Simulation summary

ZnNiRh4 (space group C2/m), (010) face, d_slab = 15.7 Å; r²SCAN+rVV10; work function: 4.34 eV
ZnZr2N (space group Cmcm), (100) face, d_slab = 8.1 Å; r2SCAN; mean distance to the nearest neighbour: 2.282 Å; distance between the film's outermost nuclei: 6.668 Å; shortest distance between two atoms: 2.085 Å
TiZr2GeO8 (space group Imm2), (100) face, d_slab = 9.9 Å; HSE06; calculated band gap: 3.25 eV
Pb4Mg4Te3SSe4 (space group P1); SevenNet-l3i5 (machine-learned potential); shear modulus (Hill average): 18.63 GPa; Young's modulus (Hill average): 48.84 GPa; highest zone-centre vibration of the computed cell: 228.1 cm⁻¹; energy of mixing from MgPbSSe and MgPbTeSe in the C2/m structure: 1.124 meV/atom; Poisson's ratio (Hill average): 0.311; longitudinal speed of sound in a polycrystal: 3.277 km/s
Fe10GaAl5 (space group C2), neutral Al-on-Fe antisite (14-fold site), 32-atom cell; PBEsol; density of states within about 0.4 eV of the Fermi level: 0.765 states/eV per atom; spin polarisation near the Fermi level: -38.80 %; net spin moment of the cell: 35.05 μB; largest spin moment on one atom: 2.388 μB
Zn7SSe6 (space group Imm2), neutral selenium vacancy (V_Se) (site 3 of 3), supercell of 28 atoms; r2SCAN; calculated widest gap near the Fermi level: 1.843 eV; calculated gap between filled and empty levels: 1.843 eV
MoCa3O6 (space group R-3), vanadium substituting for molybdenum (site 2 of 2), 1 out of 4; r2SCAN; lattice constant a: 9.314 Å; lattice constant c: 10.95 Å; mean distance from the doped site to its 6 nearest neighbours: 1.888 Å; change in volume per atom: -0.578 %
MoVAs4 (space group Cm), tin substituting for arsenic (Sn_As) (next to 3 As, 2 Mo and 1 V), 1 out of 24; r2SCAN; lattice constant a: 9.126 Å; lattice constant b: 3.335 Å; lattice constant c: 7.576 Å; mean distance from the doped site to its 6 nearest neighbours: 2.710 Å; change in volume per atom: 1.196 %
Al2ZnTe4 (space group P-42m), gallium substituting for aluminum (Ga_Al), 1 out of 8; HSE06; substitution energy: 0.38 eV
Ag2InSe2S (space group Cc), (010) surface, 18.7 Å film; LDA; calculated band gap: 0.00 eV
TaNi5 (space group C2/m), (100) surface, 15.2 Å film; optB88-vdW; work function: 4.47 eV
RhLaGe (space group I4_1md), (110) face, d_slab = 6.1 Å; BEEF-vdW; density of states within about 0.2 eV of the Fermi level: 0.846 states/eV per atom
Pd2Y7S2 (space group Imm2), (010) face, d_slab = 22.3 Å; r²SCAN+SOC (remark: doubtful: it includes the strain energy of another functional's geometry); surface energy: 1.44 J/m2
Cs2LuAgCl6 (space group Fm-3m), neutral Ag-on-Cs antisite, 40-atom cell; DD-r²SCANH; calculated widest gap near the Fermi level: 6.625 eV; calculated gap between filled and empty levels: 6.625 eV
InCuMg2S4 (space group I-42m); PET-OMat-S (machine-learned potential); formation energy: -0.95 eV/atom
Zr3HfO8 (space group I-42m); r2SCAN; median energy of the optical transitions: 8.852 eV
V3C2 (space group P4/mbm); PET-MAD-S 1.6 (machine-learned potential); formation energy: -0.49 eV/atom
Al2MgB6, (10-10)-cut slab, ~14 Å thick ({11-20} of the parent hexagonal lattice); PBEsol; density of states within about 0.2 eV of the Fermi level: 0.155 states/eV per atom
NbTaLu2O8 (space group C2); r2SCAN; mean electron effective mass: 3.25 m_e
BaNiGe (space group Pnma); HISS+SOC; calculated band gap: 0.00 eV
SrCa2Pd2 (space group P4/mbm), Au substituting for Pd, 1 in 12; HSE06; substitution energy: -0.09 eV
Y2PdGa (space group P4/mmm), (110) surface, 4.9 Å film; r2SCAN; work function: 3.39 eV
TaTi8 (space group I4/mmm); EAM (force field); lowest optical phonon at the zone centre (negative if imaginary): 105.3 cm⁻¹
Zn8SeTe7 (space group Cm), neutral fluorine interstitial defect (F_i), supercell of 32 atoms; LDA; calculated widest gap near the Fermi level: 0.885 eV; calculated gap between filled and empty levels: 0.000 eV
MnSn2Te4 (space group C2/m), (100) face, d_slab = 20.3 Å; HSE06; density of states within about 0.2 eV of the Fermi level: 0.386 states/eV per atom; spin polarisation near the Fermi level: 5.76 %; largest spin moment on one atom: 4.357 μB
WTiB2 (space group Amm2), (110) face, d_slab = 6.6 Å; MS-B86bl; work function: 4.19 eV
Ti3GeO8 (space group P2), neutral oxygen vacancy (V_O) (site 2 of 4), supercell of 24 atoms; vdW-DF3-opt2; calculated widest gap near the Fermi level: 1.423 eV; calculated gap between filled and empty levels: 1.423 eV
Al4In4P5Sb3 (space group Pm), silicon substituting for phosphorus (Si_P) (site 4 of 5), 1 out of 10; r2SCAN (remark: doubtful); substitution energy: 1.58 eV
K2LiBP2 (space group C2/m); SOGGA; calculated band gap: 1.61 eV
Rh2MnSc (space group Fm-3m), (110) face, d_slab = 8.7 Å; HSE06; work function: 3.92 eV
CoRh4 (space group R-3m), (10-11) face, d_slab = 9.2 Å; PBEsol; net magnetic moment: 0.43 μB/atom
Ag2KRbTe2 (space group P-3m1); HSE06; volume: 33.8 Å³/atom